| Formula | System | Theory | Remark | Log10 of the forward rate constant in s⁻¹ (200 °C) | Log10 of the forward rate constant in s⁻¹ (300 °C) | Log10 of the forward rate constant in s⁻¹ (400 °C) |
|---|---|---|---|---|---|---|
| the reaction MoO2Cl2* → MoO2Cl* + Cl* on Mo(321) precovered with 10.8 O per nm² | 1.11 nm² cell | harmonic transition-state theory on RPBE//rev-vdW-DF2 | the layer rearranges into a higher form than its reference, and a lower one may exist; an adsorbed state may be short-lived; may be too fast, as any rise to the separated fragments isn't counted; further bonds break past the saddle | 12.5 | 12.6 | 12.6 |